Formula  Space group  Case  Functional  Remark  Result
the aqueous cleavage of the Si-N bond of Si(NH2)2F-N(SiH3)2 (a cluster model of silicon nitride) by OH⁻  -  3 further explicit waters, etchant at 1 mol/L, associative path  ωB97M-V/SMD//B3LYP-D4  this method missed its lab check; probably overstates the barrier, as another protonated group would leave first; ωB97M-V's Si-N barriers are far below those from measured etch rates  ΔG‡ at 25 °C (maximum rise in G from the reactants or any prior on- or off-path minimum) 50.9 kJ mol⁻¹; log10 of the Eyring rate constant per bond (s⁻¹) at 25 °C and 1 M etchant 3.9
orthorhombic Hf0.5Zr0.5O2 between TiN(111) electrodes  -  Zr atom (bonded to 6 O at 2.13 to 2.42 Å; 2.5 Å into the orthorhombic Hf0.5Zr0.5O2 from the electrode's outer plane that the polarization points towards) in a stack  r²SCAN  one small model of the interface; the stack's own moments are left out  Bader charge on Zr in the ground state 1.82 e; electron gain on the core-hole atom in bands within about 1 eV of the Fermi level 0.96
β-Si₃N₄  No. 176  N_Si defect, charge -2, C1 symmetry, local vibrational mode: the only one found about its light atoms, mainly a stretch of N-N, in a phonon gap  r²SCAN  its lab check passed, but had no case like this; the defect has a further local mode, which wasn't calculated  vibrational frequency in the harmonic approximation 805 cm^-1; harmonic LVM frequency (defect nitrogen as ¹⁵N instead of ¹⁴N) 796 cm^-1; harmonic vibrational wavenumber after ¹⁴N → ¹⁵N isotopic substitution of one N atom 1.44 Å from the defect's N 796 cm^-1
wurtzite-type GaN with scandium on 25% of the cation sites, segregated to every second (0001) plane  -  σ = 0, Ga₃₆Sc₁₂N₄₈ supercell, monodomain  r²SCAN  not checked against measurements  e33 piezoelectric coefficient 1.11 C/m2; e31 piezoelectric coefficient -0.40 C/m2; e15 piezoelectric coefficient -0.29 C/m2; piezoelectric modulus e31,f of a laterally clamped film -0.83 C/m2
an extra Al atom in amorphous GeO2  -  charge +1, Fermi level at mid-gap, mean over cells' lowest sites  HSE06 on r2SCAN geometries  not checked against measurements; a learned potential made the glass  insertion energy relative to an isolated Al atom -7.77 eV
gaseous SiF(OH)3  -  -  PBE0-D3(BJ)  -  Si-F bond distance, center to ligand 1.584 angstrom; Si-O bond distance, center to ligand 1.627 angstrom; q(Si) of the central atom, IAO 1.92 e; net Bader charge on the Si center 3.29 e
rutile TiO₂  No. 136  Hᵢ defect, charge 0, spin 1/2, about C1 symmetry, nucleus: Ti with 6 O at 1.91 to 2.00 Å, 3.5 Å from the atom with the most spin  PBEsol on HSE06 geometries  not checked against measurements; the sign means little, as η is near 1  quadrupole coupling constant eQV_zz/h for titanium-47 -10.8 MHz
RuAl  Pm-3m  O migration by the interstitial mechanism, at the highest saddle for diffusion in three dimensions, O next to 3 Al and 2 Ru  r²SCAN  -  lower vibrational energy ħω of O perpendicular to the migration path (host atoms fixed) 60 meV; higher O vibrational frequency ħω normal to the jump path in a rigid host lattice 74 meV
amorphous Ga-Zn oxide (Ga:Zn = 1:1)  -  O atom (bonded to 2 Ga and 1 Zn; 3.38 Å from the defect) at interstitial H (charge -1; as H on metal; nearest metals Zn at 1.7 Å, Zn at 1.9 Å, Ga at 2.4 Å, Ga at 3.2 Å and Zn at 3.3 Å)  LAK on r2SCAN geometries  such values missed their lab check; a learned potential made the glass; usually not the lowest form at this charge  nuclear quadrupole coupling constant C_Q of ¹⁷O 4.59 MHz
the gas-phase reaction Mo(cyclo[CH2CHCHCHCHCHCH])(CO)2 + Si(OH)(NH2)3 → MoH(cyclo[CH2CHCHCHCHCHCH])(OSi(NH2)3)(CO)2  -  second reactant: a molecular model of a silanol on nitride; surface modeled: silicon nitride  transition-state theory with Eckart tunneling on ωB97M-V//ωB97X-D3(BJ)  not checked against measurements  log10 k at 100 °C (high-pressure limit, k in cm³ molecule⁻¹ s⁻¹) -17.5; log10 k at 200 °C (high-pressure limit, k in cm³ molecule⁻¹ s⁻¹) -17.4; log10 k at 300 °C (high-pressure limit, k in cm³ molecule⁻¹ s⁻¹) -17.2; log10 k at 400 °C (high-pressure limit, k in cm³ molecule⁻¹ s⁻¹) -17.1
(2×1)-reconstructed Si(100) surface with each dimer capped by one NH₂ and one H and all NH₂ on the same side of the row  -  gain peak (mostly the symmetric N-H stretch of NH2 bonded to Si) in the infrared difference spectrum (after less before, reacting groups only, field normal to the surface, 20 cm-1 line width) of the step N-H* + HfCl4 → N-HfCl3* + HCl, cell covering 1.2 square nanometres  r2SCAN+rVV10  not checked against measurements; this method's intensities are noisy on Si and Ge, and weak ones by twofold or more; the product may have lower forms  per-cell gain in infrared absorption intensity, given as that of one equally tall line 1.2 km/mol
hydroxylated (-111) face of monoclinic-phase ZrO₂ bearing 4.5 bridging OH groups per square nanometer  -  C atom (in C6H18HfN3; bonded to 3 H and N; one of 6 alike) of the adsorbed product of the step O-H* + Hf(NMe2)4 → O-Hf(NMe2)3* + HNMe2, adsorbed at a surface density of 0.75 × 10¹⁴ per cm²  r2SCAN ΔSCF on r2SCAN+rVV10 geometries  its lab check passed, but had no case like this; the product may have lower forms  C 1s BE (vs. E_vac of the adsorbate-free surface, one-point calibration to experiment) 290.08 eV
AlOF in the amorphous phase  -  reaction Al(TMEDA)* + 3 F* → Al vacancy + AlF3(TMEDA)(g) (TMEDA = tetramethylethylenediamine) at a top Al atom (originally bonded to 4 F and 2 O), on a reconstructed surface, cell area 1.39 nm²  ωB97M-V//r2SCAN+rVV10  not checked against measurements; a state may be metastable; one site of one small amorphous model  energy cost of releasing the etch product from the surface into the gas phase 4.94 eV
non-crystalline In₂O₃  -  In atom (bonded to 5 O at 2.00 to 2.50 Å), melt-quench model no. 1, without defects  LAK on r2SCAN geometries  such values missed their lab check, which had only other elements; a learned potential made the glass  C_Q(¹¹⁵In) -389 MHz
fluorinated α-Al2O3(0001), with 15.3 bridging F per nm²  -  band of the antisymmetric Al-F stretch of F bonded to two Al (mixed with the motion of the slab's own bonds; skeletal bend at Al bonded to three F and three O; the lower in wavenumber of 2 such; 8 modes per cell), cell covering 1.4 square nanometres  rev-vdW-DF2  -  avg. bond length (stretching bonds) 1.832 angstrom
bare GaAs (110) substrate  -  Hf atom (in C6H18HfN3; bonded to 3 N, and to 2 As of the surface) of the adsorbed product of the step Hf(NMe2)4 → Hf(NMe2)3* + NMe2*, adsorbed at a surface density of 0.74 × 10¹⁴ per cm²  r2SCAN on r2SCAN+rVV10 geometries  the product may have lower forms; less sure, as electrons probably drifted into a level that the hole pulls down  q_Bader(Hf) with the core hole (hole charge included) 2.01 e; adsorbate's uptake of Bader electrons in response to core ionisation (overstates the charge transfer) 0.53
the asymmetric 40.5° grain boundary (5 -14 3)/(-5 -13 6) (Σ23) in fcc Ir  -  -  PBEsol + Landauer transport  the same calculation in r2SCAN missed its lab check  RA product 0.660 fΩ m²; 1 − T̄ for electrons incident from the (5 -14 3) grain (T̄ = mean transmission probability) 57.8 %; 1 − T̄ for electrons incident from the (-5 -13 6) grain (T̄ = mean transmission probability) 57.2 %; Landauer G/A 0.8714 ×10¹⁵ S/m²
intermediate 2 of the Si(NH₂)₂(OH)-NHSiH₃ + H₂SO₄ reaction (Si–N cleavage, aqueous, silicon nitride cluster model)  -  3 further explicit waters, etchant at 1 mol/L, its parts already together, associative path; at this point: adduct  ωB97M-V/SMD//B3LYP-D4  -  Si(central)–N(leaving) Wiberg index 0.69; IAO-derived charge of the silicon center 1.75 e; IAO partial charge of the leaving nitrogen atom -1.20 e
C₅H₁₀NO₂S⁻ in aqueous solution  -  singlet; ligand, in any protonation state: L-methioninate  ωB97M-V/SMD//B3LYP-D4 with no outer waters  -  most negative donor atom charge (IAO) -0.79 e; most positive IAO partial charge among the hydrogen atoms 0.291 e
amorphous mixed oxide of indium, gallium and zinc in the atomic proportions 1:1:2  -  Zn atom (bonded to 4 O at 1.89 to 2.00 Å), melt-quench model no. 3, without defects  r²SCAN  such values missed their lab check; a learned potential made the glass; the sign means little, as η is near 1  electric quadrupole interaction constant C_Q(⁶⁷Zn) 14.8 MHz; EFG asymmetry parameter η 0.95
the gas-phase dissociative electron attachment e⁻ + SiClBr2I → SiBr2I⁻ + Cl  -  -  ωB97M-V//ωB97X-D3(BJ)  not checked against measurements  thermochemical threshold Eth(0 K) 1.23 eV
amorphous gallium-zinc oxide (1:2 Ga:Zn)  -  O atom (bonded to 2 Ga and 2 Zn; 3.71 Å from the defect) at an O vacancy (charge +2; the missing O was bonded to 4 Zn; nearest metals Zn at 2.2 Å, Zn at 2.6 Å, Zn at 3.0 Å, Ga at 3.1 Å and Zn at 3.2 Å)  r²SCAN  not checked against measurements; a learned potential made the glass; without the cell's charged background, about 0.2 eV higher per unit of positive charge; with the core hole its sign may differ  initial-state O 1s core-level binding energy shift relative to the O average in the defect-free film 0.45 eV; O 1s binding energy shift without final-state effects, relative to the same atom in the absence of the defect -0.05 eV
isolated Cd⁰–Sb⁰ atom pair  -  ΔE = E_pair − ΣE_atom, lowest electronic state identified  scalar-relativistic PBE0  not checked against measurements  interaction energy at a separation of 0.35 Å 9152.6 eV; interaction energy at a separation of 0.4 Å 6352.5 eV; interaction energy at a separation of 0.45 Å 4613.8 eV; interaction energy at a separation of 0.5 Å 3437.5 eV; interaction energy at a separation of 0.6 Å 1955.4 eV; interaction energy at a separation of 0.7 Å 1131.5 eV
interstitial C at the metastable form of the Σ5 (310)[001] symmetric tilt grain boundary in θ-CuAl2  -  most favorable segregation site, 1 solute per 0.91 nm²  r²SCAN  a lower structure may exist  distance from the C solute to the nearest Al atom 2.01 angstrom; Voronoi cell volume of the C solute 11.4 Å³